With PBEsol, we obtain for the (110) surface of B2 CoFe (Pm-3m) (5.9 Å film) (remark: doubtful) a DOS within ~0.2 eV of E_F of 0.764 states/eV per atom.